Calculated properties

CdCl6GeMn (space group #102) by r2SCAN+U+rVV10 -> formation enthalpy -1.2 eV/atom
intermetallic PdIn2 (space group #70) by r2SCAN meta-GGA -> formation enthalpy -0.4 eV/atom
KSr2Cr2F11 (potassium strontium chromium fluoride) (space group #139) by r2SCAN+U -> formation enthalpy -3.5 eV/atom
intermetallic Ti5Co (space group #194) by r2SCAN meta-GGA -> formation enthalpy 0.0 eV/atom
ThSb2 (thorium antimonide) (space group #129) by r2SCAN+rVV10 -> formation enthalpy -0.9 eV/atom
Rb3Dy2HoS6 (rubidium dysprosium holmium sulfide) (space group #12) by r2SCAN+rVV10 -> formation enthalpy -2.2 eV/atom
intermetallic Co3Ni2Rh2 (space group #12) by r2SCAN meta-GGA -> formation enthalpy 0.0 eV/atom
Ba3Tb2IrO9 (barium terbium iridium oxide) (space group #164) by r2SCAN meta-GGA -> formation enthalpy -2.8 eV/atom
intermetallic ZrNiAl3 (space group #62) by r2SCAN meta-GGA -> formation enthalpy -0.6 eV/atom
Cs3La3CeS8 (cesium lanthanum cerium sulfide) (space group #166) by r2SCAN+rVV10 -> formation enthalpy -2.2 eV/atom
Ca3AgIn2 (space group Cmmm) by r2SCAN meta-GGA -> formation enthalpy -0.5 eV/atom
Pa2Pu2S7 (protactinium plutonium sulfide) (space group #8) by r2SCAN meta-GGA -> formation enthalpy -2.0 eV/atom
Y7Rh20B14 (yttrium rhodium boride) (space group #69) by r2SCAN meta-GGA -> formation enthalpy -0.8 eV/atom
intermetallic Ti3Ni2RhGa3 (space group #189) by r2SCAN meta-GGA -> formation enthalpy -0.6 eV/atom
F6Hg3Se2Sn (space group #12) by r2SCAN meta-GGA -> formation enthalpy -1.7 eV/atom
B6MgO12Ra2 (space group #148) by r2SCAN meta-GGA -> formation enthalpy -2.8 eV/atom